r²SCAN gives Zr4AgZn in P4/mmm a phonon contribution to the basal-plane electrical resistivity at room temperature of 54.67 micro-ohm cm, a phonon-induced electrical resistivity in the c direction at room temperature of 78.43 micro-ohm cm, an EPC constant λ of 0.577 and an electronic mean free path at room temperature of 2.933 nm.

r²SCAN gives MgTaRh2 in I4/mmm a phonon contribution to the basal-plane electrical resistivity at room temperature of 55.42 micro-ohm cm, a phonon-induced electrical resistivity in the c direction at room temperature of 9.477 micro-ohm cm, an EPC constant λ of 0.317 and an electronic mean free path at room temperature of 9.514 nm.

r²SCAN gives NbNi6Ge in P-6m2 a phonon contribution to the basal-plane electrical resistivity at room temperature of 34.21 micro-ohm cm, a phonon-induced electrical resistivity in the c direction at room temperature of 10.76 micro-ohm cm, an EPC constant λ of 0.132 and an electronic mean free path at room temperature of 10.64 nm.

GGA-PBEsol predicts that Ti2GaN in P6_3/mmc has a phonon contribution to the basal-plane electrical resistivity at room temperature of 19.94 micro-ohm cm, a phonon-induced electrical resistivity in the c direction at room temperature of 21.14 micro-ohm cm, an EPC constant λ of 0.257 and an electronic mean free path at room temperature of 8.621 nm.

r²SCAN gives Pd3AgCu2 in P-3m1 a phonon contribution to the basal-plane electrical resistivity at room temperature of 3.253 micro-ohm cm, a phonon-induced electrical resistivity in the c direction at room temperature of 3.140 micro-ohm cm, an EPC constant λ of 0.126 and an electronic mean free path at room temperature of 33.26 nm.

GGA-PBEsol predicts that TaPt6Al in P4/mmm (remark: doubtful) has a phonon contribution to the basal-plane electrical resistivity at room temperature of 37.26 micro-ohm cm, a phonon-induced electrical resistivity in the c direction at room temperature of 28.16 micro-ohm cm, an EPC constant λ of 0.112 and an electronic mean free path at room temperature of 16.51 nm.

r²SCAN predicts that Ni3InSnSe2 in R-3m has a phonon contribution to the basal-plane electrical resistivity at room temperature of 25.70 micro-ohm cm, a phonon-induced electrical resistivity in the c direction at room temperature of 66.55 micro-ohm cm, an EPC constant λ of 0.371 and an electronic mean free path at room temperature of 5.542 nm.

GGA-PBEsol predicts that Sn3C in R-3m has a phonon contribution to the basal-plane electrical resistivity at room temperature of 21.55 micro-ohm cm, a phonon-induced electrical resistivity in the c direction at room temperature of 28.74 micro-ohm cm, an EPC constant λ of 1.260 and an electronic mean free path at room temperature of 4.478 nm.

r²SCAN gives Nb2PtAu in P4/mmm (same cell size and shape as Nb2PtNi) a phonon contribution to the basal-plane electrical resistivity at room temperature of 8.619 micro-ohm cm, a phonon-induced electrical resistivity in the c direction at room temperature of 10.93 micro-ohm cm, an EPC constant λ of 0.351 and an electronic mean free path at room temperature of 10.00 nm.

GGA-PBEsol predicts that PdIn2 in I4/mcm has a phonon contribution to the basal-plane electrical resistivity at room temperature of 10.82 micro-ohm cm, a phonon-induced electrical resistivity in the c direction at room temperature of 16.77 micro-ohm cm, an EPC constant λ of 0.494 and an electronic mean free path at room temperature of 10.61 nm.

GGA-PBEsol predicts that HfTaTi2N4 in I4/mmm (same cell size and shape as HfZrTi2N4) has a phonon contribution to the basal-plane electrical resistivity at room temperature of 33.82 micro-ohm cm, a phonon-induced electrical resistivity in the c direction at room temperature of 31.63 micro-ohm cm, an EPC constant λ of 1.472 and an electronic mean free path at room temperature of 1.844 nm.

r²SCAN predicts that BaPdSi3 in I4mm has a phonon contribution to the basal-plane electrical resistivity at room temperature of 21.13 micro-ohm cm, a phonon-induced electrical resistivity in the c direction at room temperature of 49.54 micro-ohm cm, an EPC constant λ of 0.598 and an electronic mean free path at room temperature of 6.340 nm.

r²SCAN predicts that Ba4SnP in P4/mmm (remark: doubtful) has a phonon contribution to the basal-plane electrical resistivity at room temperature of 100.2 micro-ohm cm, a phonon-induced electrical resistivity in the c direction at room temperature of 82.78 micro-ohm cm, an EPC constant λ of 0.238 and an electronic mean free path at room temperature of 5.082 nm.

r²SCAN predicts that Cu5In in R32 has a phonon contribution to the basal-plane electrical resistivity at room temperature of 4.737 micro-ohm cm, a phonon-induced electrical resistivity in the c direction at room temperature of 4.058 micro-ohm cm, an EPC constant λ of 0.249 and an electronic mean free path at room temperature of 21.04 nm.

r²SCAN predicts that Zr2CO in R-3m (at 2 GPa) has a phonon contribution to the basal-plane electrical resistivity at room temperature of 12.63 micro-ohm cm, a phonon-induced electrical resistivity in the c direction at room temperature of 41.58 micro-ohm cm, an EPC constant λ of 0.471 and an electronic mean free path at room temperature of 7.684 nm.

GGA-PBEsol gives ScTaC2 in R-3m (on the lattice of YTaC2) a phonon contribution to the basal-plane electrical resistivity at room temperature of 41.91 micro-ohm cm, a phonon-induced electrical resistivity in the c direction at room temperature of 44.28 micro-ohm cm, an EPC constant λ of 0.466 and an electronic mean free path at room temperature of 6.622 nm.

r²SCAN predicts that TaTi2C3 in P4/nmm has a phonon contribution to the basal-plane electrical resistivity at room temperature of 20.98 micro-ohm cm, a phonon-induced electrical resistivity in the c direction at room temperature of 34.32 micro-ohm cm, an EPC constant λ of 0.539 and an electronic mean free path at room temperature of 6.107 nm.

r²SCAN predicts that Mg3AlB8 in P6/mmm has a phonon contribution to the basal-plane electrical resistivity at room temperature of 4.786 micro-ohm cm, a phonon-induced electrical resistivity in the c direction at room temperature of 8.280 micro-ohm cm, an EPC constant λ of 0.507 and an electronic mean free path at room temperature of 28.30 nm.

r²SCAN predicts that Mo5As2P3 in P-6m2 (on the lattice of Ta5As2P3) has a phonon contribution to the basal-plane electrical resistivity at room temperature of 21.51 micro-ohm cm, a phonon-induced electrical resistivity in the c direction at room temperature of 16.91 micro-ohm cm, an EPC constant λ of 0.342 and an electronic mean free path at room temperature of 6.515 nm.

Experimentally, Au0.5Pt0.5 (alloy) has a resistivity of 43.5 μΩ cm (quenched single-phase solid solution, approximate maximum near 50% Au). r²SCAN predicts that PtAu in P4/mmm (superlattice with a 3 + 3 repeat) has a phonon contribution to the basal-plane electrical resistivity at room temperature of 18.72 micro-ohm cm, a phonon-induced electrical resistivity in the c direction at room temperature of 29.49 micro-ohm cm, an EPC constant λ of 0.912 and an electronic mean free path at room temperature of 6.171 nm.

r²SCAN predicts that ordered Ba2Sb0.5P0.5 in P4/mmm (same cell size and shape as Ba4AsP) has a phonon contribution to the basal-plane electrical resistivity at room temperature of 73.56 micro-ohm cm, a phonon-induced electrical resistivity in the c direction at room temperature of 65.64 micro-ohm cm, an EPC constant λ of 0.278 and an electronic mean free path at room temperature of 6.079 nm.

GGA-PBEsol gives TiNiCuAl in P-6m2 (same cell size and shape as ZrNiCuAl) a phonon contribution to the basal-plane electrical resistivity at room temperature of 57.66 micro-ohm cm, a phonon-induced electrical resistivity in the c direction at room temperature of 213.2 micro-ohm cm, an EPC constant λ of 0.584 and an electronic mean free path at room temperature of 2.975 nm.

r²SCAN gives ordered Ba0.25Sr0.75Al2 in P3m1 (same cell size and shape as BaCa3Al8) a phonon contribution to the basal-plane electrical resistivity at room temperature of 24.14 micro-ohm cm, a phonon-induced electrical resistivity in the c direction at room temperature of 36.29 micro-ohm cm, an EPC constant λ of 0.413 and an electronic mean free path at room temperature of 7.043 nm.

GGA-PBEsol gives V2GaN in P63/mmc a phonon contribution to the basal-plane electrical resistivity at room temperature of 20.82 micro-ohm cm, a phonon-induced electrical resistivity in the c direction at room temperature of 61.73 micro-ohm cm, an EPC constant λ of 0.514 and an electronic mean free path at room temperature of 3.825 nm.

GGA-PBEsol predicts that Sc3NiAl5 in P-62m (same cell size and shape as La3NiAl5) has a phonon contribution to the basal-plane electrical resistivity at room temperature of 41.41 micro-ohm cm, a phonon-induced electrical resistivity in the c direction at room temperature of 66.31 micro-ohm cm, an EPC constant λ of 0.282 and an electronic mean free path at room temperature of 6.119 nm.

r²SCAN predicts that VMo5Ge2 in P-4m2 (same cell size and shape as TiMo5Ge2) has a phonon contribution to the basal-plane electrical resistivity at room temperature of 23.53 micro-ohm cm, a phonon-induced electrical resistivity in the c direction at room temperature of 24.64 micro-ohm cm, an EPC constant λ of 0.558 and an electronic mean free path at room temperature of 4.774 nm.

GGA-PBEsol gives MgMo2Si2 in P4/mbm (remark: doubtful) a phonon contribution to the basal-plane electrical resistivity at room temperature of 97.58 micro-ohm cm, a phonon-induced electrical resistivity in the c direction at room temperature of 24.62 micro-ohm cm, an EPC constant λ of 0.177 and an electronic mean free path at room temperature of 9.719 nm.

r²SCAN gives BaYPt2 in P4/mmm a phonon contribution to the basal-plane electrical resistivity at room temperature of 12.19 micro-ohm cm, a phonon-induced electrical resistivity in the c direction at room temperature of 22.11 micro-ohm cm, an EPC constant λ of 0.280 and an electronic mean free path at room temperature of 12.36 nm.

GGA-PBEsol predicts that Sc2AsTe in P63/mmc has a phonon contribution to the basal-plane electrical resistivity at room temperature of 17.17 micro-ohm cm, a phonon-induced electrical resistivity in the c direction at room temperature of 150.9 micro-ohm cm, an EPC constant λ of 0.203 and an electronic mean free path at room temperature of 8.002 nm.

r²SCAN gives Ti3InN2 in P6_3/mmc a phonon contribution to the basal-plane electrical resistivity at room temperature of 85.64 micro-ohm cm, a phonon-induced electrical resistivity in the c direction at room temperature of 79.91 micro-ohm cm, an EPC constant λ of 0.690 and an electronic mean free path at room temperature of 2.458 nm.

GGA-PBEsol predicts that Y4Ru3In in P4/mmm (same cell size and shape as Sc4Ru3In) has a phonon contribution to the basal-plane electrical resistivity at room temperature of 13.20 micro-ohm cm, a phonon-induced electrical resistivity in the c direction at room temperature of 11.49 micro-ohm cm, an EPC constant λ of 0.276 and an electronic mean free path at room temperature of 10.61 nm.

Experimentally, TaAl3 (I4/mmm) has a resistivity of 141.9 μΩ cm. GGA-PBEsol gives D022 TaAl3 in I4/mmm (remark: doubtful) a phonon contribution to the basal-plane electrical resistivity at room temperature of 24.63 micro-ohm cm, a phonon-induced electrical resistivity in the c direction at room temperature of 23.81 micro-ohm cm, an EPC constant λ of 0.133 and an electronic mean free path at room temperature of 29.51 nm.